Computed values

aqueous reaction H3PO4 + Si(OH)3(OSi(OH)(OSi(OH)3)2) → Si(OH)(OSi(OH)3)2(OP(O)(OH)2) + Si(OH)4, 1 M undissociated species in pure water, implicit solvent only | PBE0-D3(BJ)/SMD//B3LYP-D4 (remark: checked against only a few measurements) | Gibbs free energy of reaction at 25 °C 1.0 kJ mol⁻¹
the aqueous reaction SiF3(NHSiF3) + H2O → SiF3(NH2) + SiF3(OH), undissociated molecules at 1 mol/L in pure water, no explicit solvent | PBE0-D3(BJ)/SMD//B3LYP-D4 (remark: checked against only a few measurements) | Gibbs free energy of reaction at 25 °C -50.3 kJ mol⁻¹
the aqueous reaction CH3C(O)OOH + SiF(OH)2(GeH3) → CH3COOH + SiF(OH)2(OGeH3), undissociated molecules at 1 mol/L in pure water, no explicit solvent | PBE0-D3(BJ)/SMD//B3LYP-D4 (remark: checked against only a few measurements) | Gibbs free energy of reaction at 25 °C -452.1 kJ mol⁻¹
aqueous reaction H3PO4 + Al(OH)2(NHAlF2(H2O))(H2O) → P(O)(OH)2(OAlF2(H2O)) + Al(OH)2(NH2)(H2O), 1 M undissociated species in pure water, implicit solvent only | r2SCAN-D4/SMD//B3LYP-D4 (remark: checked against only a few measurements) | Gibbs free energy of reaction at 25 °C -62.2 kJ mol⁻¹
the aqueous reaction H2O + GeF(OH)(GeH3)2 → GeH4 + GeF(OH)2(GeH3), undissociated molecules at 1 mol/L in pure water, no explicit solvent | PBE0-D3(BJ)/SMD//B3LYP-D4 (remark: checked against only a few measurements) | Gibbs free energy of reaction at 25 °C -12.7 kJ mol⁻¹
process CH₃C(O)OOH + SiH₂(CH₃)₂ → CH₃COOH + SiH(OH)(CH₃)₂ in the aqueous phase, 1 M undissociated species in pure water, implicit solvent only | DLPNO-CCSD(T)/CBS//B3LYP-D4 plus ωB97M-V/SMD solvation (remark: checked against only a few measurements) | Gibbs free energy of reaction at 25 °C -442.4 kJ mol⁻¹
aqueous reaction Si(CH3)2(OSiH3)(C(CH3)3) + H2O → Si(OH)(CH3)2(C(CH3)3) + SiH3(OH), 1 M undissociated species in pure water, implicit solvent only | r2SCAN-D4/SMD//B3LYP-D4 (remark: checked against only a few measurements) | Gibbs free energy of reaction at 25 °C 7.3 kJ mol⁻¹
conversion of [SiF₃(SiH₂BH₃)]⁻ and H₂O to [SiH₃(BH₃)]⁻ and SiF₃(OH) in water, 1 M undissociated species in pure water, implicit solvent only | ωB97M-V/SMD//B3LYP-D4 (remark: checked against only a few measurements) | Gibbs free energy of reaction at 25 °C -93.9 kJ mol⁻¹ | ΔE_elec of reaction -75.0 kJ mol⁻¹